Calculations on the band of the symmetric Ti-O stretch of O bonded to three Ti (the lower in wavenumber of 2 such; 11 modes per cell) on TiN(111), with a full layer of O in the places of the next N (slab model with a cell area of 0.9 nm²) with rev-vdW-DF2 (remark: an idealized termination) yield a mean length of the stretching bonds of 1.963 Å.
With r2SCAN+rVV10 on rev-vdW-DF2 geometries, we obtain for an ordered monolayer of the carboxylic acid C7H5F9O2 (R-COOH → RCOO* + H*, R = 1H,1H,2H,2H-perfluorohexyl, H* on a surface anion) on bare AlN(10-10) surface (2.16 molecules per square nanometre, with 1 in the computational cell) (remark: this kind of calculation missed its lab check; such changes were mostly too negative) a change in work function on coating (the step in the vacuum level, with no band bending) of -0.21 eV.
With r2SCAN, we obtain for C on O's site next to Sn on Si's site in α-quartz SiO2 in P3221 (in its lowest form at each charge) (remark: not checked against measurements) a relaxation volume (charge -1, Fermi level at the valence band top) of 24.8 Å³ and a relaxation volume (charge -1, Fermi level at the conduction band bottom) of 9.9 Å³.
With r2SCAN-D4/SMD//B3LYP-D4 with 12 explicit outer waters, we obtain for the dissociation step [Fe(C2H4NO2)(H2O)4]⁺ = [Fe(C2H4NO2)(OH)(H2O)3] + H⁺ (aqueous) (ligand, in any protonation state: glycinate) (remark: the same calculation in ωB97M-V/SMD missed its lab check; the method's mean absolute error on like measurements is 2.6 log units) a pKa at 25 °C of 3.0.